Computed values

gaseous OsC10H17 in the saturated vapor over solid Os2(C5Me5)2H4, molecular crystal, space group P2/c, 2 formula units per primitive cell by r²SCAN+rVV10//rev-vdW-DF2 (remark: the same calculation in rev-vdW-DF2 missed its lab check on differences between like compounds; melting and decomposition are ignored; a very soft mode may overstate the entropy and pressure) → mole fraction in the saturated vapor at a total pressure of 1 Torr 8e-22
gaseous MgC4H10O in the saturated vapor over solid Mg4(OiPr)4(Me)4, molecular crystal, space group P2/c, 2 formula units per primitive cell by r²SCAN-D4//rev-vdW-DF2 (remark: the same calculation in rev-vdW-DF2 missed its lab check on differences between like compounds; melting and decomposition are ignored; this method overstates metal-organics' vapor pressures, on average over tenfold) → mole fraction in the saturated vapor at a total pressure of 1 Torr 9.5e-17
gaseous Fe2(StBu)2(NO)4 in the saturated vapor over solid Fe2(StBu)2(NO)4, molecular crystal, space group C2/m, 1 formula unit per primitive cell by rev-vdW-DF2 (remark: this method missed its lab check on differences between like compounds; melting and decomposition are ignored; this method overstates metal-organics' vapor pressures, on average over tenfold; this functional's sublimation energies depend on the pseudopotentials) → mole fraction in the saturated vapor at a total pressure of 1 Torr 1
gaseous Hg2I4 in the saturated vapor over solid HgI2, layered structure, space group P42/nmc, 8 formula units per primitive cell by r²SCAN-D4//rev-vdW-DF2 (remark: the same calculation in rev-vdW-DF2 missed its lab check on differences between like compounds; melting and decomposition are ignored) → mole fraction in the saturated vapor at a total pressure of 1 Torr 9.3e-05